Calculated properties

| compound | space group | system | theory | remark | E_f [eV per atom] | expt. |
|---|---|---|---|---|---|---|
| tetragonal CoNb4P | P4/mcc | - | MACE-MPA-0 (machine-learned potential) | - | -0.47 | - |
| trigonal AuCl6K2Mn | P-3m1 | - | GGA-PBE | - | -1.18 | - |
| calcite-type CMnO3 | - | FM state | GGA-PBE | - | -1.41 | CMnO3 (hexagonal, R-3c): formation enthalpy -881.6 kJ/mol, or -1.827 eV/atom (298 K) |
| monoclinic HHf2NaO5 | Cm | - | GGA-PBE | - | -2.63 | - |
| K2TaNbO6 | C2 | - | GGA-PBEsol | - | -2.60 | - |
| monoclinic O10SbTa2V | Pm | - | GGA-PBEsol | doubtful: it includes the strain energy of another functional's geometry | -2.26 | - |
| BaLa2Cu2O6 | I4/mmm | - | GGA-PBEsol | - | -2.31 | - |
| rhombohedral Fe6Ga4Li | R-3m | - | GGA-PBE | doubtful: it includes the strain energy of another functional's geometry | -0.14 | - |
| tetragonal ordered Sc0.75Al0.25N | P4/mmm | - | GGA-PBE | - | -1.63 | - |
| tetragonal C5Ta4 | I4/m | - | GGA-PBE | - | -0.18 | - |
| orthorhombic Li4O4Zr | Cmcm | - | vdW-DF-cx | doubtful: it includes the strain energy of another functional's geometry | -2.54 | Li4O4Zr (phase not stated): formation enthalpy -567 kcal/mol, or -2.73 eV/atom (single crystal, 298 K) |
| CuAuSn8 | C222 | - | r²SCAN | - | 0.08 | - |
| Pb13Si3 | P3m1 | - | GGA-PBEsol | - | 0.44 | - |
| orthorhombic Ag7Au2Sn3 | Amm2 | - | GGA-PBEsol | - | 0.05 | - |
| orthorhombic Cd5O6Zn | Amm2 | - | r²SCAN | - | -1.24 | - |
| monoclinic CHf3N5Zr3 | P2/m | - | GGA-PBEsol | - | -1.83 | - |
| GePbCSn | P3m1 | - | SCAN | doubtful: it includes the strain energy of another functional's geometry | 0.92 | - |
| HgZnS2 | P3m1 | - | DFT-LDA | doubtful: it includes the strain energy of another functional's geometry | -0.55 | - |
| rhombohedral Cr2S3 | R-3 | - | DFT-LDA | - | -0.90 | Cr2S3 (phase not stated): formation enthalpy -432.3 kJ/mol (298.15 K) |
| Sc3NiC4 | Immm | - | GGA-PBE | - | -0.50 | - |
| MnPtAgGe | F-43m | - | GGA-PBEsol | - | -0.03 | - |
| tetragonal C2MoZr | P4/mmm | - | GGA-PBEsol | - | -0.40 | - |
| NiCu3 | Cmmm | - | MACE-MPA-0 (machine-learned potential) | - | 0.01 | - |
| Mg2CdZn2O5 | Imm2 | - | r²SCAN | - | -2.00 | - |